InGaAlP3 [Cc, #9] / MACE-MPA-0 (machine-learned potential) / elastic Debye temperature θD: 383.8 K
ordered AlP0.6As0.4 [Cm, #8] / MACE-MPA-0 (machine-learned potential) / elastic Debye temperature θD: 449.6 K
Ag2ZnTiTe4 [I-4] / GGA-PBEsol / elastic Debye temperature θD: 141.7 K
CsLuO2 [P63/mmc] / GGA-PBEsol / elastic Debye temperature θD: 313.2 K
wurtzite-derived Mg2SbN3 [Cmc2_1, #36] / GGA-PBEsol / elastic Debye temperature θD: 511.0 K
Ta3Mo5 [C2, #5] / GGA-PBEsol / elastic Debye temperature θD: 374.2 K
RbVTe3 [C222_1, #20] / GGA-PBEsol / elastic Debye temperature θD: 145.1 K
Co4Pd3Pt [I4/mmm, #139] / MACE-MPA-0 (machine-learned potential) / elastic Debye temperature θD: 396.9 K
Ba2NiZn [R3m, #160] / GGA-PBEsol / elastic Debye temperature θD: 123.9 K
Rb2TeF4Br2 [I4/mmm] / vdW-DF3-opt2 / elastic Debye temperature θD: 109.4 K
VMoGe4 [C2/m, #12] / GGA-PBEsol / elastic Debye temperature θD: 528.6 K
Sr3TaN3 [Cmcm] / GGA-PBEsol / elastic Debye temperature θD: 314.6 K
SrCaAlTaO6 [F-43m] / MACE-MPA-0 (machine-learned potential) / elastic Debye temperature θD: 554.5 K
ordered Ga0.5Al0.5As0.75Sb0.25 [Fmm2, #42] / PET-MAD-S 1.6 (machine-learned potential) / elastic Debye temperature θD: 323.4 K
Sn2Si5C [Cmm2, #35] / GGA-PBEsol / elastic Debye temperature θD: 405.6 K
ordered ZnSn0.5Si0.5O3 [R3, #146] / GGA-PBEsol / elastic Debye temperature θD: 623.6 K
ordered LiAlS0.5Se1.5 [C2, #5] / rVV10+U / elastic Debye temperature θD: 295.0 K
Ra2LaAsO6 [Fm-3m] / GGA-PBEsol / elastic Debye temperature θD: 379.2 K
Ba2P [Fm-3m, #225] / GGA-PBEsol / elastic Debye temperature θD: 153.9 K
Hf3Pd [P4/mmm, #123] / HSE12s / elastic Debye temperature θD: 231.0 K
Ag2TaAsO6 [P-1, #2] / GGA-PBEsol / elastic Debye temperature θD: 251.5 K
FeGa2 [Fm-3m, #225] / PET-OMat-S (machine-learned potential) (remark: not the ground state) / elastic Debye temperature θD: 182.0 K
Hf2PdCu [P4/mmm, #123] / GGA-PBEsol / elastic Debye temperature θD: 225.9 K
Hf2AlC [R3m, #160] / GGA-PBEsol / elastic Debye temperature θD: 420.1 K
Cu2InScO4 [P2/m] / GGA-PBEsol / elastic Debye temperature θD: 376.7 K
Fe6Co4NiPd [C2/m, #12] / PET-OMat-S (machine-learned potential) / elastic Debye temperature θD: 360.7 K
TiGeO4 [Cmmm, #65] / GGA-PBEsol / elastic Debye temperature θD: 750.1 K
ordered CdPbSe0.5S1.5 [C2, #5] / GGA-PBEsol / elastic Debye temperature θD: 227.1 K
LaYAg2 [Fm-3m, #225] / GGA-PBEsol / elastic Debye temperature θD: 190.2 K
SnZrBr6 [R-3] / AM05 / elastic Debye temperature θD: 148.2 K
ordered TaAl1.5In0.5 [Fmmm, #69] / HSE / elastic Debye temperature θD: 302.9 K
In3GaN2As2 [Cm] / GGA-PBEsol / elastic Debye temperature θD: 299.4 K